DFT results

a-InGaZnO4 model prepared by cooling at 270 K/ps, Ga atom (bonded to 4 O; 3.57 Å from the defect) at an O vacancy holding one H (charge +1; as H on metal; the missing O was bonded to 2 In and 2 Zn; nearest metals Zn at 2.0 Å, Zn at 2.0 Å, In at 2.1 Å, Zn at 3.2 Å and Ga at 3.3 Å) by r2SCAN meta-GGA (remark: such values missed their lab check; a learned potential made the glass; includes a lasting rearrangement of the glass) => ⁷¹Ga quadrupole coupling C_Q (eQV_zz/h) 12.1 MHz, electric field gradient asymmetry parameter 0.66